Task: estimate the r2SCAN+rVV10//rev-vdW-DF2 result for the reaction Ir(acac)* → Ir* + acac* on Ir(211) (acac: acetylacetonate) (remark: the same calculation in rev-vdW-DF2 missed its lab check; the saddle is mainly another motion than the bond's breaking).
Answer: transition-state energy relative to the adsorbed reactant 0.69 eV

Q: What does RPBE//rev-vdW-DF2 give for the reaction CH3NHCH* → CH3NHC* + H* on Al/Co-terminated CoAl(110) (remark: the saddle is mainly another motion than the bond's breaking)?
A: The transition-state energy relative to the adsorbed reactant is 0.15 eV.

Task: estimate the rev-vdW-DF2 result for *SiClN(C(CH3)(NCH3))(CH3) dissociation to *Me-amd + *SiCl on the Si termination of RhSi(011) (MnP-type cell with b < a < c) (Me-amd: N,N'-dimethylacetamidinate) (remark: this method missed its lab check).
Answer: transition-state energy relative to the adsorbed reactant 0.68 eV

Task: estimate the optB88-vdW//rev-vdW-DF2 result for the splitting of an adsorbed CCHCHC molecule into 2 CHC adspecies on Ni(111) (remark: the same calculation in rev-vdW-DF2 missed its lab check).
Answer: transition-state energy relative to the adsorbed reactant 1.45 eV